Simulation summary

We ran DFT-PBEsol on a (11-20)-oriented Si2CGe surface in P3m1 (3.4 Å thick film) and found that its surface energy is 0.5 J/m².

When the (001) surface of LiTiO2 in I41/amd (4.2 Å film) is calculated with DFT-r2SCAN, the surface energy is 1.0 J/m².

We ran MACE-MPA-0 (machine-learned potential) on a (1 1 0)-oriented W6C5 surface in C2/m (8.7 Å thick film) and found that its surface energy is 2.5 J/m².

We ran DFT-PBEsol on a (1 0 0)-oriented CsZr2As2 surface in I4/mmm (6.8 Å thick film) and found that its surface energy is 1.0 J/m².

When the (001) surface of TaW2Si6 in Fmmm (20.7 Å film) is calculated with optB86b-vdW (remark: doubtful: it includes the strain energy of another functional's geometry), the surface energy is 2.6 J/m².

We ran DFT-PBE on the (110) surface of AlTaO4 in C2/m (10.9 Å film) and found that its surface energy is 0.9 J/m².

When the (11-20) surface of Si3C in R3m (16.5 Å film) is calculated with DFT (LDA) (remark: doubtful: it includes the strain energy of another functional's geometry), the surface energy is 0.9 J/m².

We ran DFT (LDA) on a (11-20)-oriented WMoN2 surface in P63/mmc (5.6 Å thick film) and found that its surface energy is 2.7 J/m².

We ran Tersoff (force field) on the (10-10) surface of wurtzite ZnO in P63mc (11.2 Å film) and found that its surface energy is 0.6 J/m².

We ran PET-OMat-S (machine-learned potential) on a (0001)-oriented hexagonal La2O3 surface in P-3m1 (12.1 Å thick film) and found that its surface energy is 0.6 J/m².

When a (0 1 0)-oriented Mg2CdHgTe4 surface in Cm (4.7 Å thick film) is calculated with DFT-PBE, the surface energy is 0.2 J/m².

We ran vdW-DF-C09 on the (11-20) surface plane of niccolite (NiAs) (3.6 Å thick film) and found that its surface energy is 1.1 J/m².